DFT results

Within DFT (r2SCAN), Ac2Mo3S12 [C2/c] is found to have an elastic shear modulus of 9 GPa and a Young modulus of 25 GPa.

Within DFT (r2SCAN), trigonal ScCu3S3 [#162] is found to have a cell volume per atom of 16 A^3/atom.

The (121) surface plane of orthorhombic AlNiHf [#74] (non-spin-polarized) was studied in DFT (r2SCAN), where its vacuum work function equals 4.1 eV.

A neutral Be vacancy in PdCu2Be6 [Imma] was studied in r2SCAN+rVV10, where its change in net magnetic moment per vacancy equals 0.00 μB.

RbMgSb [P4/nmm] (gap: HSE06, wavelength: 589, thickness: 500) was studied in an independent-particle absorption spectrum (r2SCAN, shifted to HSE06's gap), where its calculated energy of the absorption threshold above the fundamental gap equals 0.33 eV, its n(589 nm) equals 3.17 and its birefringence at 589 nm equals 0.204.

Within DFT (r2SCAN), hexagonal Zr9CsO6N6 [#189] is found to have an elastic shear modulus of 44 GPa and a Young modulus of 114 GPa.

Within hybrid DFT (HSE06), orthorhombic AlLaSr2O5 [#46] is found to have a magnetic moment per atom of 0.0 μ_B/atom.

Within DFT (PBEsol), MnAuO2 [C2/m] is found to have a formation energy of -1.0 eV atom⁻¹.

Li2BaBi4O12 [C2/m] was studied in r2SCAN+rVV10, where its formation energy equals -1.5 eV atom⁻¹.

Within DFT (r2SCAN), double perovskite BYNO is found to have a magnetic moment per atom of 0.0 μ_B/atom.

In3Te2 [R-3m] was studied in r2SCAN+rVV10, where its cell volume per atom equals 30 A^3/atom.

Within hybrid DFT (HSE06), ScMoO3 [Pnma] is found to have a calculated minimum direct band gap of 2.63 eV and a calculated band-gap energy (incl. SOC) of 2.49 eV.

Within r2SCAN+rVV10, monoclinic PbBaS2 [#15] is found to have a theoretical density of 5.63 g/cm³, an E_compound − E_competing phases of 4 meV atom⁻¹ and a cohesive energy per atom of 4.43 eV atom⁻¹.

Within DFT (r2SCAN), orthorhombic Pd3Ni2Fe [#65] is found to have a cell volume per atom of 13 A^3/atom.

Within DFT (r2SCAN), the (001) surface plane of monoclinic Mg2CaLi4Si2N6 [#12] is found to have a surface energy γ of 1.1 J/m^2.

The (103) surface plane of orthorhombic CoFeTa [#74] was studied in DFT (r2SCAN), where its vacuum work function equals 4.5 eV.